## layered hexagonal (held flat) Al0.75Sc0.25N with Hf on 6.25% of the cation sites and compensating vacancies on 2.08% of the cation sites, clamped to the wurtzite phase's (0001) plane at -2% biaxial strain, one quasi-random Al32Sc12Hf3N48 cell
PBEsol results
remark: not checked against measurements
energy relative to the wurtzite film: 273.1 meV per formula unit